DFT results

formula & system & functional & remark & off-normal tilt of the molecular chains [°] \\
\hline
clean rutile GeO$_2$ (110) surface & ordered monolayer of the carboxylic acid C19H38O2 (R-COOH → RCOO* + H*, R = octadecyl, H* on a surface anion), Γ = 2.8 molecules nm⁻², 1/cell & rev-vdW-DF2 & this kind of calculation missed its lab check; sensitive to the slab's thickness; such tilts were far too large & 62 \\
bare Ni(111) substrate & ordered monolayer of the alkyne C14H26 (R-C≡CH → RCC* + ½ H2, R = dodecyl), Γ = 4.81 molecules nm⁻², 1/cell & rev-vdW-DF2 & this kind of calculation missed its lab check; such tilts were far too large & 34 \\
pristine GaN(10$\bar{1}$0) & ordered monolayer of the carboxylic acid C7H6O2 (R-COOH → RCOO* + H*, R = phenyl, H* on a surface anion), Γ = 3.04 molecules nm⁻², 1/cell & rev-vdW-DF2 & this kind of calculation missed its lab check; such tilts were far too large & 49 \\
pristine m-ZrO$_2$($\bar{1}$11) & ordered monolayer of the phosphonic acid C11H26NO3P (R-PO(OH)2 → RPO3H* + H*, R = 11-aminoundecyl, H* on a surface anion), Γ = 2.25 molecules nm⁻², 1/cell & rev-vdW-DF2 & this kind of calculation missed its lab check; such tilts were far too large; protons moved, so the layer isn't quite the equation's product & 68 \\
bare Pt(111) substrate & ordered monolayer of the alkyne C14H26 (R-C≡CH → RCC* + ½ H2, R = dodecyl), Γ = 3.75 molecules nm⁻², 1/cell & rev-vdW-DF2 & this kind of calculation missed its lab check; such tilts were far too large & 48 \\
bare WC(0001), ending in W & ordered monolayer of the phosphonic acid C6H7O3P (R-PO(OH)2 → RPO3H* + ½ H2, R = phenyl), Γ = 3.42 molecules nm⁻², 1/cell & rev-vdW-DF2 & this kind of calculation missed its lab check; such tilts were far too large & 1 \\
bare Ru(0001) & ordered monolayer of the thiol C6H5F9S (R-SH → RS* + ½ H2, R = 1H,1H,2H,2H-perfluorohexyl), 2.27 molecules per nm², 1 per cell & rev-vdW-DF2 & this kind of calculation missed its lab check; such tilts were far too large & 63 \\
bare anatase TiO$_2$(101) slab & ordered monolayer of the phosphonic acid C7H9O3P (R-PO(OH)2 → RPO3H* + H*, R = benzyl, H* on a surface anion), Γ = 2.58 molecules nm⁻², 1/cell & rev-vdW-DF2 & this kind of calculation missed its lab check; such tilts were far too large; protons moved, so the layer isn't quite the equation's product & 68 \\